First-principles data

Task: estimate the PBEsol result for Al5GaN4AsP (space group P3, no. 143).
Answer: bulk modulus 134 GPa

Task: estimate the PBEsol result for the point defect Co_Fe (4-fold site) in ferrosoferric oxide (Fe3O4) (space group I41/amd, no. 141) (1 out of 12).
Answer: density of states within about 0.4 eV of the Fermi level 0.617 states/eV per atom, spin polarisation near the Fermi level -41.98 %, net spin moment of the cell 16.26 μB and largest spin moment on one atom 3.417 μB

Q: What does HSE06+D3(BJ) give for a nanosheet of indium(II) sulfide (InS) (space group P-6m2, no. 187) (2-layer stack)?
A: The electron affinity is 4.30 eV.

Q: What does PET-OMat-S (machine-learned potential) give for the (110) surface of Pb2MgSeTe2 (space group I4mm) (6.3 Å film)?
A: The surface energy is 0.10 J/m2.